Q: What does r2SCAN+rVV10 give for P63/mmc Lu(10-10) on Fm-3m LiF(100)?
A: The minimum interfacial distance is 2.25 Å and the dipole potential step across the interface is 2.17 eV.